Compound  Space group  Case  Functional  Remark  Result
CaGe<sub>4</sub>Sc<sub>3</sub>  Pmm2, orthorhombic  -  r²SCAN  -  density 4.76 g/cm³; cohesive energy 4.51 eV/atom; states at Fermi level 0.494 per eV per atom
B<sub>3</sub>Re<sub>2</sub>W<sub>4</sub>  I4/mcm, tetragonal  -  r²SCAN  -  net moment 0.00 μB/atom
GeLaRh  Pmmn, orthorhombic  non-spin-polarized  r²SCAN+rVV10  -  calculated band gap 0.00 eV
(111) CrB-type RhTh surface  -  -  PBE  -  surface energy 1.10 J/m2
AgCaO<sub>9</sub>P<sub>3</sub>  P-1, triclinic  -  r²SCAN  -  electronic permittivity by r2SCAN 2.77
MgNaO<sub>4</sub>V  Cmcm, orthorhombic  -  r²SCAN  -  energy of formation -2.66 eV/atom
CaPd<sub>5</sub>  P4/mmm, tetragonal  -  r²SCAN  the magnetic order is undecided  net moment 0.10 μB/atom
BaRu3Si2  P6/mmm  (10-10) surface  r²SCAN  -  surface energy 1.88 J/m2